First-principles data

We ran M05 on ordered W$_{0.25}$Mo$_{0.75}$S$_{1.5}$Te$_{0.5}$ (P3m1) (+2.4% biaxial strain in the (0001) plane) and found that its computed minimum direct energy gap is 2.061 eV.